tetragonal Hf5Ru4Co intermetallic [P4/mmm, No. 123], (110) surface plane, 9.1 Å thick film by HSE06 → theoretical band gap 0.00 eV
scheelite LuPO4, (001) surface plane, 11.0 Å thick film by HSE06 → theoretical band gap 6.70 eV [measured: bulk LuPO4 (I41/amd): band gap = 8.3 eV]
monoclinic TaIrO4 (tantalum iridium oxide) [C2/m, No. 12], (100) surface plane, 17.8 Å thick film by HSE06 → theoretical band gap 2.40 eV
Heusler ZrCo2Al, (110) surface plane, 6.4 Å thick film by LDA → theoretical band gap 0.00 eV
tetragonal Zn7Al intermetallic [I4/mmm, No. 139], (100) surface plane, 5.8 Å thick film by HISS → theoretical band gap 0.00 eV
LaScAgGa [F-43m], (110) surface, 12.6 Å film by HISS → theoretical band gap 0.00 eV
orthorhombic BaMg5Pt2 intermetallic [Immm, No. 71], (010) surface plane, 8.2 Å thick film by HSE06 → theoretical band gap 0.00 eV
rhombohedral Pd2NiAu intermetallic [R-3m, No. 166] by HSE06 → theoretical band gap 0.00 eV